Calculated properties

At the HSE06 level, Zn on Ga's site next to a vacancy of O in InGaZnO4 (P2/m) (Ga and Zn ordered in rows, charge 0, spin 1/2, on the O site with 2 Ga and 2 Zn at a mean 1.99 Å, about Cs symmetry, nucleus: Zn with 4 O at 1.97 to 2.21 Å, with the most spin, mean of 2 alike) (remark: this charge is never the stable one; the isotropic part lacks core polarization) shows an isotropic ⁶⁷Zn hyperfine coupling a of 179 MHz and an axial ⁶⁷Zn hyperfine coupling b (A∥ = a + 2b) of 6.60 MHz.
According to HSE06, Fe on Ga's site next to Zn on Ga's site in wurtzite GaN (P63mc) (charge -1, spin 5/2, about Cs symmetry, nucleus: Zn with 4 N at 2.02 to 2.03 Å, part of the defect, 3.17 Å from the atom with the most spin) (remark: the isotropic part lacks core polarization) has an isotropic ⁶⁷Zn hyperfine coupling a of 0.88 MHz and an axial ⁶⁷Zn hyperfine coupling b (A∥ = a + 2b) of 0.33 MHz.
At the r2SCAN on HSE06 geometries level, technetium replacing zinc in B4 zinc monoxide (charge +2, spin 1/2, about Cs symmetry, nucleus: Zn with 4 O at 1.91 to 2.19 Å, 3.02 Å from the atom with the most spin) (remark: the ground state is unsure; the isotropic part lacks core polarization) shows an isotropic ⁶⁷Zn hyperfine coupling a of 21.5 MHz and an axial ⁶⁷Zn hyperfine coupling b (A∥ = a + 2b) of 0.51 MHz.